We ran ωB97X-D3(BJ) on gaseous RuI(CO)4⁺ (singlet, cation of: tetracarbonyliodoruthenium) and found that its largest angle subtended at Ru by C and I is 160 degrees.
We ran transition-state theory on HSE06-D3(BJ)//r²SCAN+rVV10 on the reaction O-H* + MoOCl4 → O-MoOCl3* + HCl on 4H-SiC(0001) surface with one OH group bonded to each topmost Si (in-plane cell area 0.98 nm², pressure of the gas 10 Pa) (remark: r2SCAN+rVV10 missed its lab check on sticking probabilities; a higher saddle may lie on the way; on the hexagonally stacked one of this polytype's two terraces) and found that its log10(k_−1/s⁻¹) for the reverse step at 250 °C is 9.1 and its log10 of the probability of reaction per gas-surface collision at 250 °C is -10.5.
We ran ωB97M-V//ωB97X-D3(BJ) on the gas-phase reaction Hf(CH3)2Cp2 + SiF(OH)(OSiH3)2 → Hf(OSiF(OSiH3)2)(CH3)Cp2 + CH4 (second reactant: a molecular model of a silanol beside a fluoride; surface modeled: silica) (remark: not checked against measurements) and found that its enthalpy of the singlet transition state relative to the separated reactants at 298 K is 1.3 kJ mol⁻¹.
When a Cl atom (bonded to Hf of the surface) of reacted MoO2Cl2 (split into ClMoO2 (on Hf and O) and Cl (on Hf)) on clean m-HfO2(001) (0.95 nm⁻² coverage) is calculated with r²SCAN ΔSCF on r²SCAN+rVV10 geometries (remark: not checked against measurements; the surface is metastable, as it has a lower form; other products may be lower), the Cl 2p3/2 XPS chemical shift referenced to the Cl atom bonded to Mo in the free MoO2Cl2 molecule is -3.01 eV, the initial-state component of the Cl 2p3/2 binding energy shift with respect to Cl bound to Mo in gaseous MoO2Cl2 is -1.92 eV and the final-state relaxation contribution to the Cl 2p3/2 chemical shift from chlorine bonded to molybdenum in the free MoO2Cl2 molecule is -1.09 eV.
We ran B3LYP-D4/C-PCM with no outer waters on LaCl(H2O)7²⁺ (aq) (SAPR coordination, 2S+1 = 1) and found that its d(O–H) of the most positively charged hydrogen is 0.970 Å, its vibrational zero-point energy is 432.7 kJ mol⁻¹ and its La coordination number is 8.
We ran DFT (r2SCAN) on interstitial hydrogen (H_{i}) diffusion in rhodium monosilicide (#62) (at the highest-energy saddle point for 3D diffusion, H coordinated by 1 Rh and 1 Si) and found that its vibrational quantum of H for the lower of two modes orthogonal to the reaction coordinate (rigid host) is 97 meV and its energy ħω of the higher of the two H modes transverse to the diffusion path (frozen lattice) is 206 meV.
We ran optB88-vdW//rev-vdW-DF2 on the SiH3Cl adsorbate on a Si/Ti-terminated (131) slab of C54-type TiSi2 (bulk axes a < b < c) (remark: the same calculation in rev-vdW-DF2 missed its lab check on binding energies; some starts fell apart, so it may be short-lived) and found that its harmonic Gibbs free energy of adsorption at 10 Pa and 200 °C is -0.31 eV, its harmonic Gibbs free energy of adsorption at 10 Pa and 300 °C is -0.07 eV and its harmonic Gibbs free energy of adsorption at 10 Pa and 400 °C is 0.18 eV.
We ran r²SCAN+rVV10 on lone tin adatom on suspended monolayer 1H-WSe2 with one W vacancy and its entire first Se coordination shell of six atoms also vacant (initial adsorption site, periodic layer of 74 atoms per supercell) and found that its highest occupied molecular orbital (HOMO) energy with respect to the vacuum on the atom's side of the sheet is -5.31 eV and its energy of the lowest unoccupied state referenced to the atom-side vacuum level is -4.97 eV.
When interstitially incorporated Na in amorphous In2O3 (for q = +1, averaged over cells with only the lowest-energy site of each counted) is calculated with DFT (r2SCAN) (remark: this method missed its lab check; a learned potential made the glass), the shortest interatomic distance from Na is 2.17 Å.
We ran transition-state theory on optB88-vdW//r²SCAN+rVV10 on the reaction Ru(PhEt)(Et-chd) → C16H21Ru* + H* (by C-H scission; Ru(PhEt)(Et-chd) = (1-ethyl-1,4-cyclohexadiene)(ethylbenzene)ruthenium) on bare Mo(110) surface (in-plane cell area 1.12 nm², pressure of the gas 10 Pa) (remark: r2SCAN+rVV10 missed its lab check on sticking probabilities; assumes that the H is carried off; crowded by its periodic images; the adsorbed molecule has a nearly broken bond) and found that its log10 of net reaction events per site per second at 150 °C, disregarding competing reactions is 4.2, its log10 of net reaction events per site per second at 250 °C, disregarding competing reactions is 4.1, its log10 of net reaction events per site per second at 350 °C, disregarding competing reactions is 4.1 and its log10 of net reaction events per site per second at 450 °C, disregarding competing reactions is 4.0.
We ran DFT (r2SCAN) on a Re_{Ga} center in monoclinic gallium sesquioxide (minimum-energy configuration at every charge state) (remark: not checked against measurements) and found that its (+/2+) thermodynamic transition level above the valence band edge is 1.13 eV, its linear pressure coefficient of ε(+2/+1) − E_VBM is 3 meV/GPa and its linear pressure coefficient of E_CBM − ε(+2/+1) is 42 meV/GPa.
When the Σ25 (430)[001] symmetric tilt grain boundary in diamond-cubic Ge is calculated with DFT (r2SCAN) (remark: not checked against measurements), the work of separation of the perfect crystal along the grain boundary planes is 2.37 J/m2.
When hydrogen atom transfer from adsorbed 1,3-cyclohexadiene to the Co(0001) surface to leave the adsorbed CCHCH2CH2CHCH ring (chd: 1,3-cyclohexadiene) is calculated with r²SCAN+rVV10//rev-vdW-DF2 (remark: not checked against measurements), the ΔE_rxn (species adsorbed separately) is 0.28 eV.
When a free-standing (011) slab of polar orthorhombic (Pca21) Hf0.5Zr0.5O2 with 6 cation layers (polar axis along c, alternating Hf and Zr planes, clean surfaces) is calculated with one-shot HSE06 on r²SCAN+rVV10 orbitals and geometries (remark: not checked against measurements), the total energy of the corresponding bulk phase relative to the bulk m-phase (P21/c) is 66.1 meV per cation.
We ran DFT (r2SCAN) on a Ga atom (with a share of the trapped electrons; neighbours O at 1.89, 1.90 and 1.91 Å; nearest metal Zn at 2.49 Å; 3.44 Å from the defect) at interstitial H (charge -1; as a hydroxyl; nearest metals In at 2.5 Å, Zn at 2.6 Å, In at 2.8 Å, Zn at 2.8 Å and Zn at 2.8 Å) in underdense amorphous InGaZnO4 of density 4.75 g/cm³ (remark: a learned potential made the glass; metals trap two of the electrons, and in HSE06 such forms are almost never as stable as charge +1; includes a lasting rearrangement of the glass) and found that its change in s-orbital occupation in the atomic sphere relative to the same atom in the defect-free structure is 0.09.
We ran B2GP-PLYP-D3(BJ)//ωB97X-D3(BJ) on the gas-phase ion-pair formation e⁻ + SiMe3(OtBu) → SiMe3⁺ + OtBu⁻ + e⁻ (remark: not checked against measurements) and found that its thermochemical threshold at 0 K is 9.42 eV.